At the PET-OMat-S (machine-learned potential) level, the point defect Co_Ni (site 2 of 3) in tetragonal Ni6Sb [P4/mmm, #123] (1 in 24) shows a substitution energy of -0.03 eV.